First-principles data

Formula, Symmetry, System, Theory, Remark, Isotropic ⁶⁹Ga hyperfine coupling a [MHz], Axial ⁶⁹Ga hyperfine coupling b (A∥ = a + 2b) [MHz]
wurtzite gallium(III) nitride, -, "(V_Ga + B_Ga) complex, charge 0, spin 3/2, about C1 symmetry, nucleus: Ga with 4 N at 1.93 to 1.99 Å, 1.99 Å from the atom with the most spin", HSE06 hybrid DFT, the isotropic part lacks core polarization, -32.4, -0.53
beta-Ga2O3, C2/m, "Si on Ga's site next to a vacancy of Ga, charge -1, spin 1/2, on the Ga site with 4 O at a mean 1.84 Å and the Ga site with 4 O at a mean 1.84 Å, about Cs symmetry, nucleus: Ga with 4 O at 1.84 Å, 4.24 Å from the atom with the most spin", DD-PBE0 on HSE06 geometries, this charge is never the stable one; the isotropic part lacks core polarization, 6.86, 3.15
indium gallium zinc oxide, No. 10, "(Li_Zn + F_O) complex, Ga and Zn ordered in rows, charge +2, spin 1, on the O site with 3 In and 1 Zn at a mean 2.12 Å, about C1 symmetry, nucleus: Ga with 5 O at 1.87 to 2.11 Å, 1.91 Å from the atom with the most spin", r2SCAN on HSE06 geometries, the isotropic part lacks core polarization; in a test radical the isotropic part was over 25% off the all-electron value, -40.3, 0.54